Calculated properties

According to LDA, the (100) surface of In5N2PAs2 (Imm2) (5.9 Å film) has an E_vac − E_CBM of 4.60 eV.
At the HSE06 level, a substitutional Sb impurity at the Zn site (SbZn) (site 1 of 2) in Zn₃CdS₄ (P4̄m2) (1 in every 12 substituted) (remark: doubtful: it includes the strain energy of another functional's geometry) shows a ΔE_sub of 3.93 eV.
According to PBEsol, Na₅HCl₄ (R3̄m) has a hole effective mass mh* harmonically averaged over directions of 2.572 m_0, a polycrystalline shear modulus in the Voigt-Reuss-Hill approximation of 13.67 GPa, a polycrystalline Young's modulus (Hill) of 34.56 GPa, an elastic tensor component C11 of 40.23 GPa and an elastic tensor component C12 of 17.20 GPa.
According to PBEsol, a neutral Cd vacancy (VCd) (site 2 of 5) in Zn₂Cd₅S₆Se (R3m) (42-atom simulation cell) (remark: doubtful: the moment doesn't fit the electron count, so bands are partly filled on this k-mesh) has a calculated max. energy gap near EF of 0.922 eV and a calculated occupied-unoccupied gap of 0.000 eV.
At the r²SCAN level, the (1 0 0) surface plane of Al₅P₃Sb₂ (Imm2) (4.1 Å thick film) shows an E_vac − E_CBM of 3.61 eV.
According to MACE-MPA-0 (machine-learned potential), InZnZr₄ (C2/m) has a B0 of 105 GPa.
According to r²SCAN, the (0 0 1) surface plane of AlCuAg (P2₁/m) (8.2 Å thick film) has a ⟨dNN⟩ of 2.562 angstrom, a z_max − z_min of the slab's atomic positions of 6.668 angstrom and a shortest nearest-neighbor distance of 2.531 angstrom.
According to r²SCAN, a neutral Zn vacancy (VZn) in Zn₂Ca₂SrSi₂ (R3̄m) (28-atom simulation cell) has a near-Fermi-level density of states (DOS, window half-width ≈ 0.4 eV) of 0.461 states/eV per atom.
At the PBEsol+DMFT level, Zn₇Ti₅Sc (R3m) shows a largest paramagnetic-state d-shell local moment at long times of 0.789 Bohr magnetons, a max. d-shell μ_inst of 1.869 Bohr magnetons and a quasiparticle mass enhancement factor m*/mb of 1.456.
According to PBEsol, Ti₃HfC₂As₂ (P3m1) has a min. optical phonon freq. at Γ (imag. as negative) of 101.8 cm^-1.
According to TASK, the (1 0 0) surface plane of IrSbS (Pca2₁) (12.1 Å thick film) has an E_vac − E_CBM of 4.33 eV.
At the PBEsol level, the (0 1 0) surface plane of Ni₆CoFe₃ (P2₁/m) (4.0 Å thick film) shows a surface energy σ of 2.37 J/m^2.
According to r²SCAN, perovskite URbO₃ has a calculated Eg of 1.27 eV.
According to CHGNet 0.3.0+D3(BJ) (machine-learned potential), FeRbO₆I (P312) (remark: without LO-TO splitting) has a highest phonon wavenumber at q = 0 (without LO–TO splitting) of 647 cm^-1.
According to PET-OMat-S (machine-learned potential), neutral antisite As on the Cu sublattice (AsCu) in Cu₂Rb₃CsAs₂ (Pm) (32-atom supercell, elemental reference states) has an energy of formation of 0.14 eV.
According to HSE06, a neutral Sc vacancy (VSc) (14-fold site) in Sc₃Se (P1) (32-atom simulation cell) has a near-Fermi-level density of states (DOS, window half-width ≈ 0.4 eV) of 0.791 states/eV per atom.